MgSr2BN3 (P4/mmm) by optB88-vdW -> computed band gap 0.6 eV
YGeTaO6 (P42nm) by HSE06 -> computed band gap 4.3 eV
C2H8BrN (C2/m) by r²SCAN+D3(BJ) -> computed band gap 5.5 eV
Bi8Te3 (R-3m) by HSE06+D3(BJ) -> computed band gap 0.0 eV